Calculated properties

Formula	System	Functional	Average in-plane Young's modulus Y_2D [N/m]
ZrS₂ (zirconium disulfide)	two-dimensional structure	DFT (LDA)	78.72